First-principles data

Task: estimate the r²SCAN+rVV10 result for α-In2Se3-like monolayer Ga2S3 (relaxed from an initially polar configuration at a biaxial strain of +2%, lower cations in fourfold and upper cations in sixfold coordination) (remark: not checked against measurements).
Answer: minimum bond length d(Ga–S) for Ga in 4-fold coordination 2.19 Å, max d(Ga-S) for CN(Ga) = 4 2.34 Å, minimum bond length d(Ga–S) for Ga in 6-fold coordination 2.39 Å and max d(Ga-S) for CN(Ga) = 6 2.61 Å